[r2SCAN] ScCo6Ge6 (P-62m): magnitude of the Co quadrupole coupling constant = 14.1 MHz, Co NQR frequency ν_NQR (highest line) = 2.98 MHz